Computed values

1. monoclinic N3Ta4Y2Zn3 (C2/c, monoclinic): DFT-r2SCAN heat of formation -0.86 eV atom⁻¹
2. Cu2HfGa (Fm-3m): DFT-r2SCAN mean atomic volume 14.5 Å^3/atom